Computed values

α-Al2O3, V_Al, charge -1, spin 1, about C1 symmetry, nucleus: Al with 6 O at 1.83 to 1.99 Å, 1.93 Å from the atom with the most spin / r²SCAN on HSE06 geometries / ²⁷Al quadrupolar coupling constant: 3.01 MHz / Voronoi spin population of the atom: -0.005 electrons
AlN, Si_N, charge 0, spin 1/2, about C1 symmetry, nucleus: Al with 3 N at 1.86 to 1.89 Å and 1 Si at 2.27 Å, 2.27 Å from the atom with the most spin / HSE06 / ²⁷Al quadrupolar coupling constant: 6.10 MHz / η_EFG: 0.52 / Voronoi spin population of the atom: 0.122 electrons / spin-up minus spin-down s occupation in the atom's PAW sphere: 0.013 electrons / PAW-sphere p spin population of the atom: 0.042 electrons / d-projected spin magnetization within the atom's PAW sphere: 0.014 electrons